Simulation summary

Sn3Si2 [R-3m]
functional: DFT (r2SCAN)
unit-cell edge length a: 4.327 Å
c-axis length: 53.11 Å
ρ: 4.769 g/cm³
mean nearest-neighbor separation: 2.560 Å
minimum distance from Si to its nearest neighbors: 2.349 Å
longest center-to-vertex distance in the Si coordination polyhedron: 2.636 Å

Cr5B3 [I4/mcm], -1.5% biaxial strain in the (001) plane
functional: optB86b-vdW
theoretical energy gap: 0.00 eV
measured: unstrained Cr5B3 (I4/mcm): band gap = 0 eV (metallic, no gap)

AgLa5S8 [I-4]
functional: DFT-PBEsol
m_e*: 0.71 mₑ

VBaO2H [P4/mmm]
functional: DFT-PBEsol
mean atomic volume: 12.1 Å³/atom